At the GGA-PBEsol level, S atom adsorption on the (111) surface of Ag (space group Fm3̄m) (stepped (332) slab, no reconstruction, step type: B (close-packed, triangular microfacet), terrace width: 13.2 Å, coverage: 1 S per 8.6 Å of step, site: step, Ag coordination: 1 edge + 1 terrace + 2 foot) shows a height relative to the unrelaxed step edge of -0.42 Å, an in-plane offset Δx from the unrelaxed step edge in the step-down direction of 2.08 Å and a nearest S–Ag separation of 2.39 Å.

According to GGA-PBEsol, the solute Mo on the (111) surface of Cu (space group Fm-3m) (unreconstructed, with the B step (close-packed, with a triangular microfacet), on the vicinal (332) surface with terraces 11.7 Å wide, one Mo per 7.6 Å of step, with Mo attached to the step as an adatom) has a height relative to the unrelaxed step edge of -0.10 Å, an in-plane offset Δx from the unrelaxed step edge in the step-down direction of 2.16 Å and a nearest Mo–Cu separation of 2.49 Å.

According to GGA-PBEsol, C atom adsorption on the (0001) surface of Ru (space group P6₃/mmc) (C coordinated to 1 edge Ru at the A step (close-packed, square microfacet) of the unreconstructed stepped (011̄9) surface, 10.5 Å mean terrace width, A/B steps alternating, 1 C every 8.1 Å along the step) has a height relative to the unrelaxed step edge of 1.46 Å, an in-plane offset Δx from the unrelaxed step edge in the step-down direction of 0.81 Å and a nearest C–Ru separation of 1.69 Å.